DFT results

crystal; space group; method; formation energy [eV per atom]
tetragonal La2AgGa7 intermetallic; P-4m2, No. 115; DFT (r2SCAN); -0.57